| crystal | case | theory | remark | result |
|---|---|---|---|---|
| amorphous InGaZnO4 of low density (5.24 g/cm³) | O atom (bonded to 1 In and 3 Zn; 3.66 Å from the defect) at an O vacancy holding one H (charge -1; as H on metal; the missing O was bonded to 1 In, 1 Ga and 1 Zn; nearest metals Zn at 1.5 Å, Ga at 1.9 Å, In at 2.2 Å, Zn at 2.7 Å and In at 3.1 Å) | LAK on r2SCAN geometries | such values missed their lab check; a learned potential made the glass; metals trap two of the electrons, and in HSE06 such forms are almost never as stable as charge +1 | quadrupole coupling C_Q of ¹⁷O 2.43 MHz |
| a-In–Ga–Zn–O with cation ratio In:Ga:Zn = 1:1:2 | O atom (bonded to 1 Ga and 2 Zn; 3.16 Å from the defect) at interstitial H (charge -1; as a hydroxyl; nearest metals Zn at 2.5 Å, Zn at 2.6 Å, Ga at 2.9 Å, In at 3.4 Å and Ga at 3.5 Å) | r2SCAN meta-GGA | such values missed their lab check; a learned potential made the glass; metals trap two of the electrons, and in HSE06 such forms are almost never as stable as charge +1; the sign means little, as η is near 1 | quadrupole coupling C_Q of ¹⁷O -4.40 MHz; field-gradient asymmetry η 0.99 |
| a-In–Ga–Zn–O with cation ratio In:Ga:Zn = 4:1:1 | O atom (bonded to 1 In and 2 Ga at 1.83 to 2.11 Å), undefected host, quenched structure no. 2 | HSE06 on r2SCAN geometries | such values missed their lab check; a learned potential made the glass | quadrupole coupling C_Q of ¹⁷O 4.51 MHz |
| a-In–Ga–Zn–O with cation ratio In:Ga:Zn = 1:3:6 | O atom (bonded to 2 In and 2 Zn; 3.94 Å from the defect) at an O vacancy (charge 0; the missing O was bonded to 1 In and 2 Zn; nearest metals Zn at 1.6 Å, Zn at 1.7 Å, In at 1.9 Å, Zn at 3.0 Å and Zn at 3.0 Å) | LAK on r2SCAN geometries | such values missed their lab check; a learned potential made the glass | quadrupole coupling C_Q of ¹⁷O 2.06 MHz |
| a-In–Ga–Zn–O with cation ratio In:Ga:Zn = 4:2:3 | O atom (bonded to 1 In, 1 Ga and 1 Zn at 1.79 to 2.03 Å), undefected host, quenched structure no. 6 | HSE06 on r2SCAN geometries | such values missed their lab check; a learned potential made the glass | quadrupole coupling C_Q of ¹⁷O 6.13 MHz |
| amorphous In-Ga-Zn oxide (In:Ga:Zn = 5:1:6) | O atom (bonded to 4 Zn; 2.38 Å from the defect) at interstitial H (charge +1; as a hydroxyl; nearest metals Zn at 2.6 Å, Zn at 2.6 Å, In at 2.6 Å, Zn at 2.8 Å and Zn at 2.8 Å) | HSE06 on r2SCAN geometries | such values missed their lab check; a learned potential made the glass; includes a lasting rearrangement of the glass | quadrupole coupling C_Q of ¹⁷O 2.73 MHz |
| a-In–Ga–Zn–O with cation ratio In:Ga:Zn = 1:3:2 | O atom (neighbours Ga at 1.82 Å (which has 4 O), Zn at 1.94 Å (4 O), Ga at 1.97 Å (4 O); 2.6 Å from the defect) at interstitial H (charge -1; as H on metal; nearest metals Ga at 1.6 Å, Zn at 1.8 Å, Ga at 3.0 Å, Ga at 3.3 Å and Zn at 3.4 Å) | LAK on r2SCAN geometries | such values missed their lab check; a learned potential made the glass; usually not the lowest form at this charge | quadrupole coupling C_Q of ¹⁷O 6.11 MHz; field-gradient asymmetry η 0.39 |
| a-In-Zn-O (cation ratio In:Zn = 2:1) | O atom (bonded to 2 In and 2 Zn at 1.97 to 2.19 Å), undefected host, quenched structure no. 2 | LAK on r2SCAN geometries | such values missed their lab check; a learned potential made the glass | quadrupole coupling C_Q of ¹⁷O 3.17 MHz |
| a-In–Ga–Zn–O with cation ratio In:Ga:Zn = 2:3:1 | O atom (bonded to 1 In, 1 Ga and 1 Zn; to 2 In, 1 Ga and 1 Zn without the defect; 2.98 Å from the defect) at an O vacancy (charge 0; the missing O was bonded to 1 In, 1 Ga and 1 Zn; nearest metals Ga at 1.4 Å, Zn at 2.0 Å, In at 2.0 Å, In at 3.3 Å and Zn at 3.4 Å) | HSE06 on r2SCAN geometries | such values missed their lab check; a learned potential made the glass | quadrupole coupling C_Q of ¹⁷O 4.89 MHz |